Simulation summary

Crystal & Space group & Case & Theory & Computed band gap [eV] \\
\hline
ordered PdIn$_{0.5}$Al$_{0.5}$ & P6$_3$/mmc & - & HISS & 0.00 \\
Zr4CdSiC2 & P-6m2 & keeping the Zr4InSiC2 lattice & HSE06 hybrid DFT & 0.00 \\